We ran transition-state theory on r²SCAN on r²SCAN+rVV10 geometries on one He atom in trigonally bonded (sp²) a-BN (remark: not checked against measurements; the glass is a bond-switching model; uncertain by an order of magnitude or more; a real film may be far more permeable) and found that its base-10 logarithm of the dilute-gas permeability P in mol/(m s Pa) at 25 °C, median across 5 cells is -32.8, its base-10 logarithm of the dilute-gas permeability P in mol/(m s Pa) at 200 °C, median across 5 cells is -25.6 and its base-10 logarithm of the dilute-gas permeability P in mol/(m s Pa) at 400 °C, median across 5 cells is -22.0.
When one Cl2 molecule in amorphous SiO2 (at one cell's bottleneck, in a ring of 8 Si and 8 O atoms, centred 2.08 Å from the nearest atom of the undisturbed glass, closest contact Cl to O 2.78 Å) is calculated with transition-state theory on r²SCAN+rVV10 (remark: not checked against measurements; a learned potential made the glass; uncertain by an order of magnitude or more; a real film may be far more permeable), the log10 permeability coefficient (mol m⁻¹ s⁻¹ Pa⁻¹) for that cell at 200 °C, dilute gas is -29.5, the log10 permeability coefficient (mol m⁻¹ s⁻¹ Pa⁻¹) for that cell at 400 °C, dilute gas is -25.6 and the log10 permeability coefficient (mol m⁻¹ s⁻¹ Pa⁻¹) for that cell at 900 °C, dilute gas is -21.5.
When one H2O molecule in amorphous HfAl2O5 network is calculated with transition-state theory on r²SCAN on r²SCAN+rVV10 geometries (remark: not checked against measurements; a learned potential made the glass; may hold only below about 10^-1 Pa; for the intact gas, which may also react with the glass; may be too low, as a cell with no path isn't counted; uncertain by an order of magnitude or more; a real film may be far more permeable; in some cells the gas reacts beyond the saddle), the base-10 logarithm of the dilute-gas permeability P in mol/(m s Pa) at 25 °C, median across 2 cells is -49.5.
We ran transition-state theory on r²SCAN+rVV10 on one Cl2 molecule in amorphous Si4O5N2 network (one amorphous cell, at its Si8N3O5 ring bottleneck, nearest atom 2.13 Å from the center in the gas-free matrix, minimum penetrant–matrix distance Cl–O 2.57 Å) (remark: not checked against measurements; a learned potential made the glass; for the intact gas, which may also react with the glass; uncertain by an order of magnitude or more; a real film may be far more permeable) and found that its log10 permeability coefficient (mol m⁻¹ s⁻¹ Pa⁻¹) for that cell at 25 °C, dilute gas is -89.6, its log10 permeability coefficient (mol m⁻¹ s⁻¹ Pa⁻¹) for that cell at 200 °C, dilute gas is -62.7, its log10 permeability coefficient (mol m⁻¹ s⁻¹ Pa⁻¹) for that cell at 400 °C, dilute gas is -49.0 and its log10 permeability coefficient (mol m⁻¹ s⁻¹ Pa⁻¹) for that cell at 900 °C, dilute gas is -35.0.
We ran transition-state theory on r²SCAN+rVV10 on one HCl molecule in organosilicate glass (SiCOH) with CH2 as a quarter of its bridges (modelled as Si32C16O48H32) (at one cell's bottleneck, centred 2.03 Å from the nearest atom of the undisturbed glass, closest contact H to O 1.89 Å) (remark: not checked against measurements; the glass is a bond-switching model; may hold only below about 10^4 Pa; what the saddle joins is unconfirmed; the barrier is only a lower bound for its path; uncertain by an order of magnitude or more; a real film may be far more permeable) and found that its log10 permeability coefficient (mol m⁻¹ s⁻¹ Pa⁻¹) for that cell at 25 °C, dilute gas is -19.7.
We ran transition-state theory on r²SCAN+rVV10 on one Ar atom in amorphous Al2O3 network (remark: not checked against measurements; a learned potential made the glass; uncertain by an order of magnitude or more; a real film may be far more permeable; in some cells the gas only turns or shifts at the saddle, or a lower path may be missing) and found that its base-10 logarithm of the dilute-gas permeability P in mol/(m s Pa) at 25 °C, median across 5 cells is -97.4, its base-10 logarithm of the dilute-gas permeability P in mol/(m s Pa) at 200 °C, median across 5 cells is -66.7 and its base-10 logarithm of the dilute-gas permeability P in mol/(m s Pa) at 400 °C, median across 5 cells is -51.2.
When one Xe atom in hydrogenated amorphous silicon carbonitride (SiCN:H) with 39% H (modelled as Si36N22C28H54) (at one cell's bottleneck, in a ring of 13 Si, 10 C and 3 N atoms, centred 1.63 Å from the nearest atom of the undisturbed glass, closest contact Xe to H 2.60 Å) is calculated with transition-state theory on r²SCAN+rVV10 (remark: not checked against measurements; the glass is a bond-switching model; uncertain by an order of magnitude or more; a real film may be far more permeable), the log10 permeability coefficient (mol m⁻¹ s⁻¹ Pa⁻¹) for that cell at 25 °C, dilute gas is -39.5, the log10 permeability coefficient (mol m⁻¹ s⁻¹ Pa⁻¹) for that cell at 200 °C, dilute gas is -30.3 and the log10 permeability coefficient (mol m⁻¹ s⁻¹ Pa⁻¹) for that cell at 400 °C, dilute gas is -25.5.
When one Ne atom in phosphosilicate glass (PSG) with P:Si = 1:8 (Si32P4O74 model) is calculated with transition-state theory on r²SCAN+rVV10 (remark: not checked against measurements; the glass is a bond-switching model; uncertain by an order of magnitude or more; a real film may be far more permeable; in some cells the top is approximate, as no saddle converged), the base-10 logarithm of the dilute-gas permeability P in mol/(m s Pa) at 25 °C, median across 5 cells is -18.7, the base-10 logarithm of the dilute-gas permeability P in mol/(m s Pa) at 200 °C, median across 5 cells is -16.9, the base-10 logarithm of the dilute-gas permeability P in mol/(m s Pa) at 400 °C, median across 5 cells is -15.9 and the base-10 logarithm of the dilute-gas permeability P in mol/(m s Pa) at 900 °C, median across 5 cells is -14.9.
We ran transition-state theory on r²SCAN+rVV10 on one H2O molecule in amorphous hydrogenated silicon carbide (a-SiC:H) containing 42 at.% hydrogen (Si40C44H60 model) (bottleneck geometry for a single cell: centre to nearest atom of the empty glass 1.56 Å, shortest guest–glass separation H···H 1.37 Å) (remark: not checked against measurements; the glass is a bond-switching model; uncertain by an order of magnitude or more; a real film may be far more permeable) and found that its log10 permeability coefficient (mol m⁻¹ s⁻¹ Pa⁻¹) for that cell at 200 °C, dilute gas is -29.3 and its log10 permeability coefficient (mol m⁻¹ s⁻¹ Pa⁻¹) for that cell at 400 °C, dilute gas is -25.1.
When one Kr atom in amorphous SiBCN with 8 at.% H (Si28B24N54C8H10 model) is calculated with transition-state theory on PBE0-D3(BJ) on r²SCAN+rVV10 geometries (remark: not checked against measurements; the glass is a bond-switching model; uncertain by an order of magnitude or more; a real film may be far more permeable), the base-10 logarithm of the dilute-gas permeability P in mol/(m s Pa) at 200 °C, median across 5 cells is -36.3 and the base-10 logarithm of the dilute-gas permeability P in mol/(m s Pa) at 400 °C, median across 5 cells is -29.8.
We ran transition-state theory on r²SCAN+rVV10 on one HF molecule in organosilicate glass (SiCOH) in porous form (methyl:Si = 2:3, cell formula Si27C18O45H54) (at the bottleneck of one simulation cell, centered 2.59 Å from the nearest atom of the unperturbed glass, shortest guest–host contact H···O 2.27 Å) (remark: not checked against measurements; the glass is a bond-switching model; a lower path may be missing; uncertain by an order of magnitude or more; a real film may be far more permeable) and found that its log10 permeability coefficient (mol m⁻¹ s⁻¹ Pa⁻¹) for that cell at 200 °C, dilute gas is -11.2 and its log10 permeability coefficient (mol m⁻¹ s⁻¹ Pa⁻¹) for that cell at 400 °C, dilute gas is -11.7.
When one H2 molecule in amorphous ZrO2 network (at the bottleneck of one simulation cell, within a ring of 4 Zr and 4 O, centered 1.66 Å from the nearest atom of the unperturbed glass, shortest contact H···O 1.57 Å) is calculated with transition-state theory on r²SCAN+rVV10 (remark: not checked against measurements; a learned potential made the glass; for the intact gas, which may also react with the glass; uncertain by an order of magnitude or more; a real film may be far more permeable), the log10 permeability coefficient (mol m⁻¹ s⁻¹ Pa⁻¹) for that cell at 25 °C, dilute gas is -50.9, the log10 permeability coefficient (mol m⁻¹ s⁻¹ Pa⁻¹) for that cell at 200 °C, dilute gas is -37.2 and the log10 permeability coefficient (mol m⁻¹ s⁻¹ Pa⁻¹) for that cell at 400 °C, dilute gas is -30.2.